Computed values

ordered Mg0.75Zn0.25Zr3 [P4/mmm] / r²SCAN / interband ε2 (0.5 eV) 78 / interband ε2 (0.75 eV) 64 / interband ε2 (1 eV) 55 / interband ε2 (1.25 eV) 40 / interband ε2 (1.5 eV) 30 / interband ε2 (2 eV) 20
Zr4Al3 [P6/mmm] / r²SCAN / interband ε2 (0.5 eV) 42 / interband ε2 (0.75 eV) 61 / interband ε2 (1 eV) 45 / interband ε2 (1.25 eV) 35 / interband ε2 (1.5 eV) 32 / interband ε2 (2 eV) 26
Sc2AgAl [P4/mmm] / r²SCAN / interband ε2 (0.5 eV) 26 / interband ε2 (0.75 eV) 28 / interband ε2 (1 eV) 29 / interband ε2 (1.25 eV) 25 / interband ε2 (1.5 eV) 26 / interband ε2 (2 eV) 17
Ba2AuAs3 [Fmmm] / r²SCAN+rVV10 / interband ε2 (3 eV) 11 / interband ε2 (5 eV) 6.4
Ag5Se [P-62m] / r²SCAN / interband ε2 (0.5 eV) 22 / interband ε2 (0.75 eV) 24 / interband ε2 (1 eV) 23 / interband ε2 (1.25 eV) 24 / interband ε2 (1.5 eV) 19 / interband ε2 (2 eV) 15
Sn3Se3S [Cmcm] / r²SCAN+rVV10 / interband ε2 (0.5 eV) 37 / interband ε2 (0.75 eV) 11 / interband ε2 (1 eV) 6.7 / interband ε2 (1.25 eV) 7.6 / interband ε2 (1.5 eV) 5.0 / interband ε2 (2 eV) 13
Sr2Ir3ZnGa4 [P-4m2] / r²SCAN / interband ε2 (0.5 eV) 72 / interband ε2 (0.75 eV) 68 / interband ε2 (1 eV) 39 / interband ε2 (1.25 eV) 25 / interband ε2 (1.5 eV) 23 / interband ε2 (2 eV) 16
LaZn2Ga5 [Immm] / r²SCAN / interband ε2 (0.5 eV) 63 / interband ε2 (0.75 eV) 75 / interband ε2 (1 eV) 73 / interband ε2 (1.25 eV) 70 / interband ε2 (1.5 eV) 54 / interband ε2 (2 eV) 31